{"compound": "monoclinic Ca1 N6 Zr5", "space_group": "C2/m", "system": "(010)-oriented surface, 4.9 Å film", "method": "HISS", "remark": "doubtful", "density of states within about 0.2 eV of the Fermi level [states/eV per atom]": 0.215}
{"compound": "Mg4IrPdIn2", "space_group": "P-6m2", "system": "(11-20) surface, 4.6 Å film", "method": "HSE06", "density of states within about 0.2 eV of the Fermi level [states/eV per atom]": 0.387}
{"compound": "tetragonal Ca3 Mg4 Sc1", "space_group": "P4/mmm", "system": "(110)-oriented surface, 5.3 Å film", "method": "r²SCAN", "remark": "doubtful", "density of states within about 0.2 eV of the Fermi level [states/eV per atom]": 0.989}
{"compound": "PtAl3", "space_group": "Pnma", "system": "(100) surface, 3.4 Å film", "method": "LDA", "density of states within about 0.2 eV of the Fermi level [states/eV per atom]": 0.456}
{"compound": "tetragonal Cu1 Ga1 Pt2", "space_group": "I4/mmm", "system": "(100)-oriented surface, 4.0 Å film", "method": "r²SCAN", "remark": "doubtful", "density of states within about 0.2 eV of the Fermi level [states/eV per atom]": 0.475}
{"compound": "rhombohedral Al1 Ba1 Pd1 Sr1", "space_group": "R3m", "system": "(112̄0)-oriented surface, 6.6 Å film", "method": "HSE03", "density of states within about 0.2 eV of the Fermi level [states/eV per atom]": 0.805}
{"compound": "CaPd2Sb", "space_group": "Pnma", "system": "(110) surface, 7.8 Å film", "method": "LDA", "density of states within about 0.2 eV of the Fermi level [states/eV per atom]": 0.581}
{"compound": "niobium", "system": "(111)-oriented film, about 11 Å thick, with W for the outermost Nb", "method": "GGA-PBEsol", "density of states within about 0.2 eV of the Fermi level [states/eV per atom]": 1.249}
{"compound": "Ba5Sr2", "system": "(11-20) film, about 10 Å thick ({110} on the underlying cubic axes)", "method": "r²SCAN", "density of states within about 0.2 eV of the Fermi level [states/eV per atom]": 1.231}
{"compound": "rhombohedral Co2 Cu5", "space_group": "R3̄m", "system": "(112̄0)-oriented surface, 5.0 Å film", "method": "GGA-PBEsol", "density of states within about 0.2 eV of the Fermi level [states/eV per atom]": 0.621, "largest spin moment on one atom [μB]": 1.853}
{"compound": "Co2 Ni1 Ru2 Si10", "system": "(110)-oriented film, about 9 Å thick (on the ordered crystal's own axes)", "method": "r²SCAN", "density of states within about 0.2 eV of the Fermi level [states/eV per atom]": 0.377}
{"compound": "rhombohedral Al1 Ba2 Pt2", "space_group": "R3̄m", "system": "(101̄1)-oriented surface, 15.0 Å film", "method": "HSE06", "remark": "doubtful: the cells may differ in a second way, such as a distortion that only some of them made, so their differences needn't come from the stated change", "density of states within about 0.2 eV of the Fermi level [states/eV per atom]": 0.523}
{"compound": "W2Al", "space_group": "P-3m1", "method": "r²SCAN", "density of states within about 0.2 eV of the Fermi level [states/eV per atom]": 0.469, "mean Fermi velocity [10⁵ m/s]": 6.205}
{"compound": "hexagonal Al1 Ir1 Ta1", "space_group": "P6̄2m", "system": "(101̄0)-oriented surface, 12.8 Å film", "method": "r²SCAN", "density of states within about 0.2 eV of the Fermi level [states/eV per atom]": 0.601}
{"compound": "Mo4 Ta3", "system": "(001)-oriented film, about 11 Å thick ({100} on the underlying cubic axes), with W for the outermost Mo", "method": "HSE06", "density of states within about 0.2 eV of the Fermi level [states/eV per atom]": 0.953}
{"compound": "rhombohedral Cu1 In1 Sn1", "space_group": "R3̄m", "system": "(112̄0)-oriented surface, 4.5 Å film", "method": "r2SCAN+SOC", "remark": "doubtful", "density of states within about 0.2 eV of the Fermi level [states/eV per atom]": 0.407}
{"compound": "tetragonal Ru2 Ti3", "space_group": "P4/mmm", "method": "vdW-DF2", "density of states within about 0.2 eV of the Fermi level [states/eV per atom]": 0.621}
{"compound": "Li1 Pb1 Yb1", "system": "(112̄0)-oriented film, about 10 Å thick", "method": "r²SCAN", "remark": "doubtful", "density of states within about 0.2 eV of the Fermi level [states/eV per atom]": 4.620}
{"compound": "orthorhombic ordered Zr₀.₅Ti₀.₅Si₂", "space_group": "Pmma", "system": "(100)-oriented surface, 5.4 Å film", "method": "r2SCAN+D3(BJ)", "remark": "doubtful", "density of states within about 0.2 eV of the Fermi level [states/eV per atom]": 0.535}
{"compound": "tetragonal Eu1 Ga4", "space_group": "I4/mmm", "system": "(100)-oriented surface, 4.3 Å film", "method": "HSE06", "density of states within about 0.2 eV of the Fermi level [states/eV per atom]": 0.374, "spin polarisation near the Fermi level [%]": 19.46, "largest spin moment on one atom [μB]": 7.016}
{"compound": "rhombohedral C2 Ti1 V2", "space_group": "R3̄m", "system": "(112̄0)-oriented surface, 7.3 Å film", "method": "GGA-PBEsol", "density of states within about 0.2 eV of the Fermi level [states/eV per atom]": 0.675}
{"compound": "MnNiSe2", "space_group": "P-3m1", "system": "(10-10) surface, 9.4 Å film", "method": "PBEsol+SOC", "density of states within about 0.2 eV of the Fermi level [states/eV per atom]": 0.475, "largest spin moment on one atom [μB]": 3.914}
{"compound": "monoclinic Ca3 Ga2 Pt4", "space_group": "C2/m", "system": "(110)-oriented surface, 7.8 Å film", "method": "r²SCAN", "remark": "doubtful", "density of states within about 0.2 eV of the Fermi level [states/eV per atom]": 0.413}
{"compound": "V11Ru", "space_group": "Immm", "system": "(001) surface, 6.2 Å film", "method": "r2SCAN+SOC", "density of states within about 0.2 eV of the Fermi level [states/eV per atom]": 1.378}